Calculated properties

Within PBEsol on HSE06 geometries, a pair made of fluorine substituting for oxygen and fluorine substituting for oxygen (F(O)–F(O)) in α-quartz SiO2 (charge +1, spin 1/2, about C1 symmetry, nucleus: F with 1 Si at 1.59 Å, part of the defect, 2.68 Å from the atom with the most spin) (remark: this charge is never the stable one; in a test radical the isotropic part was over 25% off the all-electron value) is found to have a Fermi contact hyperfine constant for ¹⁹F of 445 MHz and a ¹⁹F dipolar hyperfine coupling T (A∥ = A_iso + 2T) of 173 MHz.
Within r²SCAN+rVV10, a regular As-As bond near the interface of Al2O3 on As-terminated GaAs(001) (1.0 Å into the GaAs from interface 1, the upper As-terminated (001) face of GaAs against Al2O3, total charge 0, reaction: As-As + H2 → As-H + H-As) (remark: one path at one site in one model; not checked against measurements) is found to have a forward reaction barrier of 1.38 eV, a reverse barrier of 0.91 eV and a reaction energy of 0.47 eV.
a free-standing (-111) slab of monoclinic (P21/c) ZrO2 with 6 cation layers (clean film with 2 Gd on the Zr sublattice and 1 O vacancy per cell (A = 44 Å²), Gd in the second-outermost cation layer) was studied in r²SCAN+rVV10 (remark: not checked against measurements; the k-mesh can miss a band edge; 4f levels left out), where its IP (surface near the dopants) equals 6.36 eV, its ionisation potential of the surface furthest from the dopants equals 6.43 eV, its electron affinity (EA) at the face closest to the dopants equals 2.75 eV, its far-side electron affinity equals 2.82 eV and its calculated energy band gap (counting any surface states) equals 3.61 eV.
Within ωB97X-D3(BJ), an intermediate in the gas-phase exchange of ligands between RhF6 and SiH2Cl2 to give RhClF5 and SiH2ClF (quartet, whose only reacting bonds are the old Rh-F and the new Si-F, off the path) is found to have a Si-F internuclear distance for the bond formed in going from reactants to products of 1.67 Å and a MBO of the Si–F bond that forms in the reaction of 0.79.
NH2 on an otherwise clean Mo(110) surface (undissociated, 0.89 molecules/nm²) was studied in vdW-DF2, where its shortest bond from adsorbate N to surface Mo equals 2.23 Å.
CsCl-type ScCd was studied in r²SCAN + Boltzmann transport with electron-phonon scattering (remark: this method missed its lab check), where its electron-phonon resistivity ρe-ph at T = 295 K equals 18.4 uOhm cm and its electron mean free path at 295 K, ρλ/ρph equals 6.41 nm.
Within r²SCAN+rVV10, GaN (wurtzite), Mg content 12.5% and Ti content 12.5% of cation sites (fully relaxed, one Ga36Mg6Ti6N48 SQS, uniform switching through the layered hexagonal (P6_3/mmc) structure) (remark: not checked against measurements) is found to have a switching barrier Eb of 292.2 meV per formula unit, an energy difference between the reversed and initial states at fixed dopant positions of -0.4 meV per formula unit and a Ps along c (ΔP/2) of 129.0 μC cm⁻².
CH3OH adsorbed on the Ir (111) facet was studied in RPBE//rev-vdW-DF2 (remark: the same calculation in rev-vdW-DF2 missed its lab check), where its E_ads (negative if bound) equals -0.04 eV and its ΔEf (vs. CH4(g), H2O(g), H2(g)) equals 1.25 eV.
Within r²SCAN + T-matrix and Boltzmann transport, chromium substituting for indium (Cr(In)) in ZnInGaO4 (R3m) (chemically ordered model, uncharged defects at 1E20/cm³, 3 unpaired e⁻ per defect) (remark: this method missed its lab check; leaves out scattering by the defect's spin or reorientation; the real, disordered material conducts heat much less well) is found to have a mean phonon scattering rate at 0.5 THz due solely to defect-induced IFC changes of 0.0020 ns⁻¹, a mean phonon scattering rate at 1 THz due solely to defect-induced IFC changes of 0.032 ns⁻¹, a mean phonon scattering rate at 1.5 THz due solely to defect-induced IFC changes of 0.17 ns⁻¹, a mean phonon scattering rate at 2 THz due solely to defect-induced IFC changes of 0.57 ns⁻¹, a mean phonon scattering rate at 3 THz due solely to defect-induced IFC changes of 19 ns⁻¹ and a mean phonon scattering rate at 4 THz due solely to defect-induced IFC changes of 20 ns⁻¹.
Within ωB97M-V/SMD//B3LYP-D4, Cl⁻-induced Zr–O bond scission in the ZrO2 model cluster Zr(OH)3-OZr(OH)3 in water (3 additional explicit waters, etchant concentration 1 mol/L, via initial coordination of the entering group to the metal) (remark: this method missed its lab check; includes the metal's uptake of water; the metal may hold too few waters; forms with a further bridge, which can be much lower, were left out) is found to have a ΔE_elec of the reactant complex vs. separated reactants of -138.4 kJ mol⁻¹, an electronic energy ΔE of the first TS (formation of the zirconium-chlorine bond) with the isolated reactants as zero of -116.1 kJ mol⁻¹, an electronic energy of the intermediate (bond intact, new non-water ligand on the metal) relative to separated reactants of -145.4 kJ mol⁻¹, an electronic energy of the zirconium–oxygen bond cleavage transition state (TS2) referenced to the infinitely separated reactants of -97.2 kJ mol⁻¹ and a ΔE_elec of the product complex vs. separated reactants of -98.7 kJ mol⁻¹.
Hf0.5Zr0.5O2 (polar orthorhombic Pca2₁) doped with Y on 6.25% of the cation sublattice and charge-balanced by vacancies on 1.56% of O sites ((111) layer strained biaxially by 0%, random alloy modelled by a single Hf15Zr15Y2O63 SQS, no domain walls, long axis as 1 and polarization direction as 3, fluorite taken as the nonpolar reference) was studied in r2SCAN (remark: not checked against measurements), where its effective thin-film piezoelectric coefficient d33,f (substrate-clamped, along the surface normal) equals -2.07 pm/V.
Within HSE06, a pair made of a nitrogen substitutional and a zinc substitutional (N(Si)–Zn(Si)) in diamond cubic Si (Fd-3m) (charge-state-specific ground-state geometry) is found to have a lowest principal value of the force dipole tensor at defect charge q = -1, Fermi level at the top of the valence band (positive when it dilates the crystal) of -14.0 eV, a middle of the three eigenvalues of the elastic dipole P, charge state q = -1, Fermi level pinned at the VBM, P > 0 for expansion of -14.0 eV and a largest elastic dipole eigenvalue at charge -1, Fermi energy at the valence-band maximum (positive if the lattice expands) of -8.0 eV.